{"formula": "K2AgAuC4", "sg": "Pmmm", "xc": "DFT (LDA)", "remark": "doubtful: it includes the strain energy of another functional's geometry", "energy relative to the composition-weighted average of KAgC2 and KAuC2 in their P42/mmc forms [meV atom⁻¹]": -1.896}